Within r2SCAN+rVV10 shifted to the HSE06 gap, Rb3KTl4Cl8 [R-3m, no. 166] is found to have an absorption threshold for vertical transitions at α = 1 μm⁻¹ of 4.73 eV, a calculated offset of the absorption onset above the band gap of 0.19 eV, an absorption threshold for vertical transitions at α = 10 μm⁻¹ of 5.24 eV, an absorption coefficient at 589 nm from direct transitions of 0.00 per μm and a η_max of an ideal 0.5 μm thick solar cell (direct transitions only) of 0.0 %. Within r2SCAN+rVV10 shifted to the HSE06 gap, Cs3KAu2H6 [P-3m1] is found to have an absorption threshold for vertical transitions at α = 1 μm⁻¹ of 3.20 eV, a calculated offset of the absorption onset above the band gap of 0.37 eV, an absorption threshold for vertical transitions at α = 10 μm⁻¹ of 3.44 eV, an absorption coefficient at 589 nm from direct transitions of 0.00 per μm and a η_max of an ideal 0.5 μm thick solar cell (direct transitions only) of 2.6 %. BiI2Cl [C2/m] was studied in r2SCAN+rVV10 shifted to the HSE06 gap, where its absorption threshold for vertical transitions at α = 1 μm⁻¹ equals 3.30 eV, its calculated offset of the absorption onset above the band gap equals 0.44 eV, its absorption threshold for vertical transitions at α = 10 μm⁻¹ equals 3.52 eV, its absorption coefficient at 589 nm from direct transitions equals 0.00 per μm and its η_max of an ideal 0.5 μm thick solar cell (direct transitions only) equals 2.6 %. Within r2SCAN+U+rVV10 shifted to the HSE06 gap, MnGaICl4 [C2/m, no. 12] is found to have an absorption threshold for vertical transitions at α = 1 μm⁻¹ of 4.08 eV, a calculated offset of the absorption onset above the band gap of 0.36 eV, an absorption threshold for vertical transitions at α = 10 μm⁻¹ of 4.63 eV, an absorption coefficient at 589 nm from direct transitions of 0.00 per μm and a η_max of an ideal 0.5 μm thick solar cell (direct transitions only) of 0.0 %. Cs6HCl2F3 [C2/m, no. 12] was studied in r2SCAN+rVV10 shifted to the HSE06 gap, where its absorption threshold for vertical transitions at α = 1 μm⁻¹ equals 4.76 eV, its calculated offset of the absorption onset above the band gap equals 0.30 eV, its absorption threshold for vertical transitions at α = 10 μm⁻¹ equals 5.08 eV, its absorption coefficient at 589 nm from direct transitions equals 0.00 per μm and its η_max of an ideal 0.5 μm thick solar cell (direct transitions only) equals 0.0 %. (H3O)UVO6 [P21/c, no. 14] was studied in r2SCAN+rVV10 shifted to the HSE06 gap, where its absorption threshold for vertical transitions at α = 1 μm⁻¹ equals 3.97 eV, its calculated offset of the absorption onset above the band gap equals 0.04 eV, its absorption threshold for vertical transitions at α = 10 μm⁻¹ equals 4.22 eV, its absorption coefficient at 589 nm from direct transitions equals 0.00 per μm and its η_max of an ideal 0.5 μm thick solar cell (direct transitions only) equals 0.0 %. Within r2SCAN+rVV10 shifted to the HSE06 gap, C22H28N2O6 [P-1, no. 2] is found to have an absorption threshold for vertical transitions at α = 1 μm⁻¹ of 3.19 eV, a calculated offset of the absorption onset above the band gap of 0.08 eV, an absorption threshold for vertical transitions at α = 10 μm⁻¹ of 3.95 eV, an absorption coefficient at 589 nm from direct transitions of 0.00 per μm and a η_max of an ideal 0.5 μm thick solar cell (direct transitions only) of 0.9 %. Within r2SCAN+rVV10 shifted to the HSE06 gap, Ba2MgSe3 [Pnma, no. 62] is found to have an absorption threshold for vertical transitions at α = 1 μm⁻¹ of 3.21 eV, a calculated offset of the absorption onset above the band gap of 0.35 eV, an absorption threshold for vertical transitions at α = 10 μm⁻¹ of 3.93 eV, an absorption coefficient at 589 nm from direct transitions of 0.00 per μm and a η_max of an ideal 0.5 μm thick solar cell (direct transitions only) of 2.2 %. RbBa2CrCl8 [P-1] was studied in r2SCAN+U+rVV10 shifted to the HSE06 gap, where its absorption threshold for vertical transitions at α = 1 μm⁻¹ equals 3.52 eV, its calculated offset of the absorption onset above the band gap equals 0.06 eV, its absorption threshold for vertical transitions at α = 10 μm⁻¹ equals 4.51 eV, its absorption coefficient at 589 nm from direct transitions equals 0.00 per μm and its η_max of an ideal 0.5 μm thick solar cell (direct transitions only) equals 0.9 %. Within r2SCAN+U shifted to the HSE06 gap, C16H12N4O22Rb2U [P-1, no. 2] is found to have an absorption threshold for vertical transitions at α = 1 μm⁻¹ of 4.20 eV, a calculated offset of the absorption onset above the band gap of 0.10 eV, an absorption threshold for vertical transitions at α = 10 μm⁻¹ of 4.61 eV, an absorption coefficient at 589 nm from direct transitions of 0.00 per μm and a η_max of an ideal 0.5 μm thick solar cell (direct transitions only) of 0.0 %. Within r2SCAN+U shifted to the HSE06 gap, Li2MoOF5 [Cm, no. 8] is found to have an absorption threshold for vertical transitions at α = 1 μm⁻¹ of 3.44 eV, a calculated offset of the absorption onset above the band gap of 0.12 eV, an absorption threshold for vertical transitions at α = 10 μm⁻¹ of 5.70 eV, an absorption coefficient at 589 nm from direct transitions of 0.00 per μm and a η_max of an ideal 0.5 μm thick solar cell (direct transitions only) of 0.9 %. Within r2SCAN shifted to the HSE06 gap, Ca2RhTaO6 [P21/c, no. 14] is found to have an absorption threshold for vertical transitions at α = 1 μm⁻¹ of 3.17 eV, a calculated offset of the absorption onset above the band gap of 0.21 eV, an absorption threshold for vertical transitions at α = 10 μm⁻¹ of 3.84 eV, an absorption coefficient at 589 nm from direct transitions of 0.00 per μm and a η_max of an ideal 0.5 μm thick solar cell (direct transitions only) of 2.9 %.